formula & system & method & remark & quadrupole coupling C_Q of ⁶⁷Zn [MHz] \\
\hline
a-GaZnO (Ga:Zn = 1:2) & Zn atom (bonded to 4 O; 3.23 Å from the defect) at an O vacancy (charge 0; the missing O was bonded to 1 Ga and 3 Zn; nearest metals Ga at 1.4 Å, Zn at 1.6 Å, Zn at 2.2 Å, Zn at 2.3 Å and Zn at 3.2 Å) & HSE06 on r2SCAN geometries & such values missed their lab check; a learned potential made the glass & 14.7 \\